Simulation summary

AcBi (Fm-3m) (temperature: 300, mass of: Bi, mass: 74.9) was studied in Boltzmann equation in PET-OMat, on a structure that the potential relaxed and DFT didn't, with Bi's mass set to 74.9 (remark: without scattering by electrons; metallic, and in good metals electrons carry most of the heat; the lattice part leaves out scattering by electrons, so may be too high), where its c-axis lattice thermal conductivity κ_l at room temperature from Boltzmann transport with a machine-learning force field (MLFF) and a modified mass for one atomic species equals 9.51 W m⁻¹ K⁻¹.